{"formula": "oxygen vacancy close to the interface between amorphous Al2O3 and (-201) β-Ga2O3", "case": "3.3 Å into the β-Ga2O3 from interface 1, total charge 0, reaction: the O vacancy + H2 → 2 H on its cations", "xc": "RPBE", "remark": "one path at one site in one model; not checked against measurements", "energy of the final state relative to the neutral site alone and H2 in the gas [eV]": 1.39}
{"formula": "oxygen vacancy near the a-Al2O3/a-InGa3Zn2O8 interface", "case": "0.3 Å into the amorphous InGa3Zn2O8 from interface 1, total charge 0, reaction: the O vacancy + H2 → 2 H on its cations", "xc": "r2SCAN+rVV10", "remark": "one path at one site in one model; the products have a lower arrangement; not checked against measurements", "energy of the final state relative to the neutral site alone and H2 in the gas [eV]": 0.92}